Q: What does r2SCAN meta-GGA give for ordered Cd0.75Zn0.25Te0.25S0.75 [Pmm2]?
A: The maximum zone-centre vibrational frequency of the computational cell is 286.5 cm-1 and the Cd3ZnS4–Cd3ZnTe4 mixing energy (Pmm2 endmembers as reference) is 22.60 meV atom⁻¹.

Q: What does DFT (PBEsol) give for AgBi2O6Ru [R3]?
A: The isotropic aggregate V_S is 1.578 km/s and the Debye temperature from elastic constants is 220.8 K.